Computed values

## BeCd3S4 (space group I-42m, No. 121)
PBEsol, with the gap widened to HSE06's results
high-frequency dielectric constant with the band gap corrected to the HSE06 value: 5.3
static dielectric constant ε0 with a scissor correction to the HSE06 gap: 9.1